## Ti₂BN (space group No. 63), neutral v(N), supercell of 32 atoms
N12 results
density of states within about 0.4 eV of the Fermi energy: 0.448 states/eV per atom

## yttrium copper silicide YCuSi (space group No. 194), neutral Yᵢ, supercell of 24 atoms
r²SCAN-L results
density of states within about 0.4 eV of the Fermi energy: 0.464 states/eV per atom